compound, symmetry, system, observed, method, result
Cs2PoI6, "I4/m, tetragonal", biaxially strained by +3% in the (001) plane, -, r²SCAN, average ε_∞ 4.346; directionally averaged long-wavelength refractive index 2.085; linear birefringence (e-ray index minus o-ray index) 0.014
In3TlK2Br6, "C2, monoclinic", -, -, r²SCAN, average ε_∞ 4.204; directionally averaged long-wavelength refractive index 2.050
SnCdSiO5, "C2/c, monoclinic", -, -, GGA-PBEsol, average ε_∞ 3.834; directionally averaged long-wavelength refractive index 1.958
ordered Ge2Te0.5Se0.5S2, "P1, triclinic", -, -, r²SCAN, average ε_∞ 5.110; directionally averaged long-wavelength refractive index 2.260
Tl6AsPO8, "P3, trigonal", -, -, r²SCAN, average ε_∞ 4.257; directionally averaged long-wavelength refractive index 2.063; linear birefringence (e-ray index minus o-ray index) 0.049
ordered In0.5Al0.5S0.5Te0.5, "Pm, monoclinic", -, -, GGA-PBEsol, average ε_∞ 13.55; directionally averaged long-wavelength refractive index 3.681
ZrAg3NaSe4, "P-43m, cubic", biaxially strained by -2% in the (111) plane, -, r2SCAN+D3(BJ)-ATM, average ε_∞ 5.292; directionally averaged long-wavelength refractive index 2.300
Cs3SO4H, P-43m, -, -, GGA-PBEsol, average ε_∞ 2.735; directionally averaged long-wavelength refractive index 1.654; linear birefringence (e-ray index minus o-ray index) 0.000
SbTaO4, "Cmc2_1, orthorhombic", -, "SbTaO4 (stibiotantalite, Pna21): refractive index = 2.39 (single crystal, at 589 nm, least principal value)", LDA, average ε_∞ 5.671; directionally averaged long-wavelength refractive index 2.381
Al2CaSiGeO8, "P3, trigonal", -, "Al2CaSiGeO8 (phase not stated): refractive index = 1.615 (at 589 nm, greatest principal value)", r2SCAN+D3(BJ)-ATM, average ε_∞ 2.620; directionally averaged long-wavelength refractive index 1.619; linear birefringence (e-ray index minus o-ray index) 0.000
HgSrF4, "P4/mmm, tetragonal", -, -, AK13, average ε_∞ 2.507; E_onset (α = 10 μm⁻¹) 4.674 eV; 589 nm reflectivity 5.020 %; n(589 nm) 1.577; k at 589 nm 0.000; n(193 nm) 1.712
Na2Li2Cl3Br, P4/mmm, -, -, GGA-PBEsol, average ε_∞ 2.873; directionally averaged long-wavelength refractive index 1.695; linear birefringence (e-ray index minus o-ray index) -0.001
orthorhombic BeSiN2, "Pna2_1, orthorhombic", pressurized to 5 GPa, -, r2SCAN+D3(BJ)-ATM, average ε_∞ 4.258; directionally averaged long-wavelength refractive index 2.063
NbRb2SeBr3Cl2, "Fmm2, orthorhombic", -, -, r²SCAN, average ε_∞ 3.625; directionally averaged long-wavelength refractive index 1.904
RbBa2TaO5, Immm, -, -, r2SCAN+D3(BJ)-ATM, average ε_∞ 3.863; directionally averaged long-wavelength refractive index 1.965
Ra3Sr3SO5, Cm, -, -, GGA-PBEsol, average ε_∞ 4.420; directionally averaged long-wavelength refractive index 2.102